Computed values

1. HfO2 in Pca21, Ta on Hf's site next to interstitial H, charge -2, C1 symmetry, local vibrational mode: the 3rd highest of 3: DFT (r2SCAN) kinetic energy distribution (KED) fraction for the H atom in the defect 0.87, fractional contribution to the kinetic energy of the mode from one oxygen atom located 2.20 Å from the defect hydrogen 0.04
2. α-Al2O3 in R-3c, Hf on Al's site next to interstitial H, net spin 0 μB at charge +2 and 1 μB at charge +1, in a metastable form at charge +2: HISS + one-dimensional multiphonon theory with HSE06 coupling (remark: one charge is never the lowest (negative U); the pair isn't bound at some charges; one vibration describes it poorly; depends on where the coupling is taken; such values missed their lab check badly, and real capture can be far faster) direct multiphonon hole capture cross-section at 300 K, charge state +1 7.1e-19 cm²
3. first-order saddle point on the gas-phase protolysis pathway from SnCl4 + HBr to SnBrCl3 + HCl, on the singlet potential energy surface: ωB97X-D3(BJ) distance between the Sn and Cl atoms of the bond being broken 2.51 Å, Sn-Cl Mayer bond order (breaking bond) 0.62, distance between the H and Br atoms of the bond being broken 1.73 Å, H-Br Mayer bond order (breaking bond) 0.42, forming Sn–Br bond length 2.69 Å, Mayer's bond order for the nascent tin-bromine bond 0.64
4. N on Si's site with added H near the interface of nitrided SiO2 on Si(001), 2.6 angstroms inside the silicon from interface 1: DFT (r2SCAN) (remark: one site in one model; shallow levels aren't counted; the passivant doesn't stay bonded at the defect; includes a wider rearrangement of the stack) charge state of lowest formation energy with EF at the silicon valence band edge 1 e, defect charge state with the Fermi level at the Si conduction band edge -1 e
5. quartz (SiO2) in #154, nearest-neighbor H_i–Hf_Si pair, charge-state-specific ground-state geometry: hybrid DFT (HSE06) (remark: not checked against measurements) (+1/-1) charge transition level above the VBM at -1.5% hydrostatic volume change 4.852 eV, (+1/-1) charge transition level above the VBM at +1.5% hydrostatic volume change 4.821 eV, CTL (+1/-1) referenced to the valence band edge, -2% in-plane biaxial strain on (001) 4.869 eV, CTL (+1/-1) referenced to the valence band edge, +2% in-plane biaxial strain on (001) 4.816 eV, thermodynamic transition level (+1/-1) relative to the valence band maximum, uniaxial stress along [100] giving -1% strain, energetically preferred orientation 4.850 eV, thermodynamic transition level (+1/-1) relative to the valence band maximum, uniaxial stress along [100] giving +1% strain, energetically preferred orientation 4.825 eV
6. clean wz-ZnO(10-10) surface, ordered monolayer of the alcohol C4H10O (R-OH → RO* + H*, R = butyl, H* on a surface anion), molecules packed at 2.98 per nm², 1 to a cell: r²SCAN+rVV10 on rev-vdW-DF2 geometries (remark: not checked against measurements) monolayer formation energy per molecule from the uncoated substrate and the vapor (negative values favorable) -1.77 eV
7. amorphous In-Ga oxide (In:Ga = 2:1), In atom (bonded to 6 O at 2.06 to 2.37 Å) (the lower in coupling of 2 such), defect-free, quenched sample 4: LAK on r²SCAN geometries (remark: such values missed their lab check, which had only other elements; a learned potential made the glass) QCC C_Q for In-115 -185 MHz
8. cleavage of H from the cyclic adsorbate cyclo[C(C(CH)(CH3))CHCHC(CH3)(O)CHCH]*, leaving cyclo[C(C(CH)(CH3))CCHC(CH3)(O)CHCH]* and H*, on Ru(10-11): rev-vdW-DF2 (remark: this method missed its lab check) forward activation barrier from the adsorbed reactant 0.36 eV
9. gaseous TeCl(NEtMe), name: chloro(ethylmethylamido)tellurium: binary-encounter-Bethe (BEB) theory on G0W0 levels//ωB97X-D3(BJ) (remark: not checked against measurements) ⟨σ_ion v⟩ for Maxwellian electrons at kT_e = 2 eV 9.4e-16 m³/s, ⟨σ_ion v⟩ for Maxwellian electrons at kT_e = 3 eV 6.1e-15 m³/s, ⟨σ_ion v⟩ for Maxwellian electrons at kT_e = 5 eV 3.4e-14 m³/s, ⟨σ_ion v⟩ for Maxwellian electrons at kT_e = 10 eV 1.6e-13 m³/s
10. gallium zinc oxide (amorphous, 1 Ga per 2 Zn), O atom (bonded to 2 Ga and 1 Zn at 1.82 to 2.00 Å), quenched structure 5, no defects: r²SCAN with semicore states (remark: such values missed their lab check; a learned potential made the glass) oxygen-17 quadrupolar coupling C_Q 5.46 MHz
11. one P atom on free-standing monolayer 1H-WSe2 with two Se vacancies, one in each face and as close as they can be, where it lands: HSE06-D3(BJ) on r²SCAN+rVV10 geometries total magnetic moment 1 Bohr magnetons, computed E_gap(Γ) for a sheet supercell of 79 atoms 1.13 eV
12. Si(100)-(2×1):H (one H per dimer atom) after exchange of 6.8 H per nm² for Cl, one impact of a neutral 25 eV Ar atom, 0° off-normal, 0 K slab, initial line of flight 1.95 Å from Cl (1.9 Å above z = 0) and 1.23 Å from Si (2.5 Å below), depth z positive into the slab from the outermost host atom: r²SCAN molecular dynamics (remark: one trajectory, not a mean) distance from the projectile to the nearest atom at 39.2 fs 2.56 Å, distance from the projectile to the nearest atom at 45.9 fs 2.77 Å, distance from the projectile to the nearest atom at 66.5 fs 1.70 Å, distance from the projectile to the nearest atom at 118.3 fs 2.88 Å, distance from the projectile to the nearest atom at 328.3 fs 2.54 Å, distance from the projectile to the nearest atom at 487.3 fs 3.06 Å